Simulation summary

Zr5Co2Bi (space group I4/mcm); r2SCAN; formation energy -0.25 eV atom⁻¹
MnNiSb4 (space group P2/m, no. 10); r2SCAN; formation energy -0.14 eV atom⁻¹
TlInCr2O8 (space group P-3m1, no. 164); r2SCAN; formation energy -1.74 eV atom⁻¹
CdIBr (space group P3m1, no. 156); r²SCAN+rVV10; formation energy -0.86 eV atom⁻¹